First-principles data

Calculations on Sn substituting for Mg in hcp Mg (space group P63/mmc) (1 in 36) with r²SCAN+D3(BJ) (remark: doubtful: it includes the strain energy of another functional's geometry) yield a substitution energy of -0.43 eV.
Calculations on a (10-10)-oriented ScTiIr surface (space group P-62m) (15.0 Å film) with r²SCAN yield an average DOS within approximately ±0.2 eV of the Fermi level of 1.072 states/eV per atom.
Calculations on NbMo3S4Se4 (space group Pmm2) with GFN1-xTB (tight binding) yield an average DOS within approximately ±0.4 eV of the Fermi level of 0.449 states/eV per atom.
With HSE06, we obtain for the (001) surface of Ca2MgO3 (space group Immm) (9.8 Å film) an ionisation energy of 4.10 eV.
Calculations on Cs2Rb2Na4SeS3 (space group I4mm) with MACE-MPA-0 (machine-learned potential) yield a B0 of 22 GPa.
With PBEsol, we obtain for a (001) thin film of Fe4Zn3 (about 10 Å thick ({100} on the underlying cubic axes), with Ag for the outermost Zn) a workfunction of 4.42 eV.
Calculations on SrCaGeS4 (space group Fdd2) with LMBJ yield a hole eff. mass (directional harmonic avg.) of 1.116 m_0.
With r²SCAN, we obtain for Ti4Ru2Fe4Ir2ZnGa3 (space group Fmm2) (remark: doubtful: it includes the strain energy of another functional's geometry) a mixing energy relative to Ti2RuFe2IrGa2 and Ti2RuFe2IrZn2 in the P-4m2 structure of 3.089 meV/atom.
With PBEsol, we obtain for a neutral Au vacancy (V_Au) (site 3 of 3) in Pd3Au2Al (space group C2/m) (36-atom cell, from the pure elements) an E_f of 1.35 eV.
With TASK, we obtain for Br substituting for S (site 4 of 4) in ZrSn3S8 (space group P-3m1) (1 in 24) (remark: doubtful: the moment doesn't fit the electron count, so bands are partly filled on this k-mesh) a net spin magnetization integrated over the cell of 0.579 Bohr magnetons and a maximum local spin moment of 0.054 Bohr magnetons.
With PBEsol, we obtain for a neutral S vacancy (V_S) (4-fold site) in picotpaulite (Fe2TlS3) (24-atom cell, from the pure elements) (remark: doubtful) an E_f of 3.57 eV.
With HISS, we obtain for CaPtP (space group P-6m2) a computed E_gap of 0.00 eV.